compound  space group  method  result
LaCuAl6  P4/mmm  r²SCAN  electrons outside the atoms per formula unit 0.60
BrClPb  #166  r²SCAN+rVV10  quadrupole coupling size (Cl) 5.47 MHz; highest NQR line (Cl) 2.73 MHz